orthorhombic Mg3CdF8 (magnesium cadmium fluoride) (Pmmm, no. 47), point defect V_Mg⁰ (site 3 of 3), 36-atom supercell / DFT-PBEsol / average nearest-neighbor outward relaxation at the defect site 0.181 Å / maximum change in position of a host atom 0.291 Å
triclinic Ge6S2SeTe3 (P1, no. 1), point defect V_Ge⁰ (site 5 of 6), 24-atom supercell / DFT-PBEsol / average nearest-neighbor outward relaxation at the defect site 0.002 Å / maximum change in position of a host atom 0.461 Å
MgCd3Zn4O8 (Cm), neutral Zn vacancy (site 3 of 3), 32-atom cell / DFT-PBEsol / average nearest-neighbor outward relaxation at the defect site 0.168 Å / maximum change in position of a host atom 0.332 Å
orthorhombic HfTaNbC3 (hafnium tantalum niobium carbide) (Imm2, no. 44), point defect Nb_Hf⁰, 30-atom supercell / DFT-r2SCAN / average nearest-neighbor outward relaxation at the defect site -0.013 Å / maximum change in position of a host atom 0.028 Å